Calculated properties

According to optB88-vdW//r2SCAN+rVV10, the reaction O-H* + Hf(NO3)4 → O-Hf(NO3)3* + HNO3 at a full inhibitor layer of aniline (bound by aniline + OH* → C6H6N* + H2O; 4.2 per nm²) on amorphous HfO2 with 6.7 OH per nm² (1.19 nm² cell) (remark: not checked against measurements; a surface atom is drawn up, over an unknown barrier; one patch of a glass that a learned potential made) has an energy of the separated products relative to the separated reactants of 1.87 eV.

According to optB88-vdW//r2SCAN+rVV10, the reaction C2H5O* + H2O → EtOH + OH* at a full inhibitor layer of ethanol (bound by EtOH + OH* → C2H5O* + H2O; 5.6 per nm²) on Cu2O(100) with 5.6 bridging OH per nm² (a model of copper's native oxide) (1.43 nm² cell) (remark: r2SCAN+rVV10 missed its lab check on layers' densities and losses; the gaseous product is hardly bound there) has a ΔE$_{rxn}$ (separated reactants → adsorbed products) of 0.35 eV.

According to optB88-vdW//r2SCAN+rVV10, the reaction ZrCp(NMe2)3 → Zr(C5H5)(NMe2)2* + NMe2* (ZrCp(NMe2)3 = (cyclopentadienyl)tris(dimethylamido)zirconium) on bare TiN(100) surface (1.16 nm² of surface per supercell) (remark: not checked against measurements) has a ΔE$_{rxn}$ (separated reactants → adsorbed products) of -2.70 eV.

At the ωB97M-V//r2SCAN+rVV10 level, the reaction O-H* + Hf(MeCp)2Me(OMe) → O-Hf(MeCp)2Me* + MeOH (Hf(MeCp)2Me(OMe) = methoxo(methyl)bis(methylcyclopentadienyl)hafnium) on a-Si$_{2}$N$_{2}$O (NH$_{2}$: 1.7 nm⁻², OH: 3.4 nm⁻², NH: 3.4 nm⁻²) (1.18 nm² of surface per supercell) (remark: not checked against measurements; its edge-sharing tetrahedra may be unusually reactive; one patch of a glass that a learned potential made; the slab has a lower form) shows a ΔE$_{rxn}$ (separated reactants → adsorbed products) of -0.92 eV, an energy of the separated products relative to the separated reactants of -0.74 eV and a desorption energy of the gaseous by-product of 0.18 eV.

According to HSE06-D3(BJ)//r2SCAN+rVV10, the reaction Si-H* + RuCp2 → Si-Ru(C5H5)* + CpH (RuCp2 = bis(cyclopentadienyl)ruthenium) on Si(110), with one H on each top Si atom (1.25 nm² cell) (remark: not checked against measurements; other bonds change too) has an energy of the separated products relative to the separated reactants of 1.04 eV.

At the rev-vdW-DF2//r2SCAN+rVV10 level, the reaction Ru(EtCp)2 → C14H17Ru* + H* (by C-H scission; Ru(EtCp)2 = bis(ethylcyclopentadienyl)ruthenium) on bare TiC(100) surface (1.21 nm² of surface per supercell) (remark: not checked against measurements) shows a ΔE$_{rxn}$ (separated reactants → adsorbed products) of -0.02 eV.

According to r2SCAN+rVV10, the reaction SiH2I2 → SiH2I* + I* at a full inhibitor layer of aniline (bound by aniline → C6H6N* + ½ H2; 2.7 per nm²), less one molecule per cell, on clean (110) facet of W (1.48 nm² of surface per supercell) (remark: not checked against measurements; its electronic state is in doubt) has a ΔE$_{rxn}$ (separated reactants → adsorbed products) of -4.64 eV.

According to ωB97M-V//r2SCAN+rVV10, the reaction O-H* + Ru(tmm)(CO)3 → O-Ru(CO)3(tmm·H)* (Ru(tmm)(CO)3 = tricarbonyl(trimethylenemethane)ruthenium) at a full inhibitor layer of octylphosphonic acid (bound by OctPO3H2 + OH* → PC8H18O3* + H2O; 4.1 per nm²), less one molecule per cell, on amorphous SiO$_{2}$ with 4.1×10¹⁴ OH/cm² (1.45 nm² of surface per supercell) (remark: not checked against measurements; one patch of a glass that a learned potential made; the reference layer relaxed to a lower form; the slab has a lower form) has a ΔE$_{rxn}$ (separated reactants → adsorbed products) of 0.65 eV.

According to optB88-vdW//r2SCAN+rVV10, the reaction C11H19O2* + H2 → Hthd + H* at a full inhibitor layer of 2,2,6,6-tetramethyl-3,5-heptanedione (enol) (bound by Hthd → C11H19O2* + ½ H2; 1.3 per nm²) on clean (110) facet of Mo (1.54 nm² of surface per supercell) (remark: r2SCAN+rVV10 missed its lab check on layers' densities and losses) has a ΔE$_{rxn}$ (separated reactants → adsorbed products) of 0.30 eV, an energy of the separated products relative to the separated reactants of 2.92 eV and a desorption energy of the gaseous by-product of 2.62 eV.

According to HSE06-D3(BJ)//r2SCAN+rVV10, the reaction [C5H4N]H* + HfCl4 → [C5H4N]HfCl3* + HCl at a full inhibitor layer of pyridine (bound by pyridine → C5H4N* + H*; 2.0 per nm²), less one molecule per cell, on Mo native oxide, modeled as a-MoO$_{3}$ with 4.1 OH/nm² (1.46 nm² of surface per supercell) (remark: not checked against measurements; a structure isn't fully relaxed; its electronic state is in doubt; one patch of a glass that a learned potential made) has an energy of the separated products relative to the separated reactants of 0.71 eV.

At the optB88-vdW//r2SCAN+rVV10 level, the reaction hexyne → C6H9* + H* (by C-H scission, with the H going to the surface's N; hexyne = 3-hexyne) on bare cubic TaN(100), distorted (1.54 nm² of surface per supercell) (remark: not checked against measurements; a structure isn't fully relaxed; its electronic state is in doubt; other bonds change too; the ideal slab's distortion is peculiar to this cell) shows a ΔE$_{rxn}$ (separated reactants → adsorbed products) of -1.99 eV.

According to r2SCAN+rVV10, the reaction O-H* + HfCp(NMe2)3 → O-Hf(C5H5)(NMe2)2* + HNMe2 (HfCp(NMe2)3 = (cyclopentadienyl)tris(dimethylamido)hafnium) on hydroxylated hexagonal La2O3(0001), with 10.0 OH per nm² (1.20 nm² cell) (remark: not checked against measurements; the slab has a lower form; the surface has many forms, and lower ones may exist) has a ΔE$_{rxn}$ (separated reactants → adsorbed products) of -1.87 eV, an energy of the separated products relative to the separated reactants of -1.76 eV and a desorption energy of the gaseous by-product of 0.11 eV.

According to optB88-vdW//r2SCAN+rVV10, the reaction Mo(PhEt)2 → Mo(PhEt)* + PhEt (Mo(PhEt)2 = bis(ethylbenzene)molybdenum) on native cobalt oxide, modelled as wurtzite CoO(0001) with 5.7 bridging OH/nm² (1.40 nm² of surface per supercell) (remark: not checked against measurements; this method nearly closes the oxide's gap) has a ΔE$_{rxn}$ (separated reactants → adsorbed products) of -2.02 eV, an energy of the separated products relative to the separated reactants of -1.13 eV and a desorption energy of the gaseous by-product of 0.90 eV.

At the rev-vdW-DF2//r2SCAN+rVV10 level, the reaction Co(CO)3(NO) → Co(CO)2(NO)* + CO* at a full inhibitor layer of aniline (bound by aniline → C6H6N* + ½ H2; 5.4 per nm²) on clean (111) facet of Cu (1.48 nm² of surface per supercell) (remark: not checked against measurements; a surface atom is drawn up, over an unknown barrier) shows a ΔE$_{rxn}$ (separated reactants → adsorbed products) of 2.00 eV.

According to HSE06-D3(BJ)//r2SCAN+rVV10, the reaction N-H* + Ru(EtCp)2 → N-Ru(EtCp)* + EtCpH (Ru(EtCp)2 = bis(ethylcyclopentadienyl)ruthenium) at a full inhibitor layer of (3-aminopropyl)triethoxysilane (bound by APTES → SiC9H22NO3* + H*; 1.7 per nm²), less one molecule per cell, on amorphous Si$_{3}$N$_{4}$ film surface with NH$_{2}$ and NH site densities of 4.3 and 4.3 nm⁻², respectively (1.16 nm² of surface per supercell) (remark: not checked against measurements; its edge-sharing tetrahedra may be unusually reactive; one patch of a glass that a learned potential made; the slab has a lower form) has a ΔE$_{rxn}$ (separated reactants → adsorbed products) of 1.11 eV.

According to optB88-vdW//r2SCAN+rVV10, the reaction Ru(C6H6)(chd·H)* + H2 → RuH(C6H6)* + chd·H2 on amorphous WO3 with 4.1 OH per nm² (a model of tungsten's native oxide), carrying the product of O-H* + Ru(C6H6)(chd) → O-Ru(C6H6)(chd·H)* (1.46 nm² of surface per supercell) (remark: not checked against measurements; one patch of a glass that a learned potential made) has an energy of the separated products relative to the separated reactants of 0.12 eV.